Computed values

Task: estimate the DFT-r2SCAN result for pseudowollastonite-type barium germanate (C2/c) (temperature: 600 K).
Answer: upper cut-off frequency enclosing 50% of the integrated spectral thermal conductivity κ(ω) for 100 nm grains 45 cm^-1 and upper cut-off frequency enclosing 90% of the integrated spectral thermal conductivity κ(ω) for 100 nm grains 141 cm^-1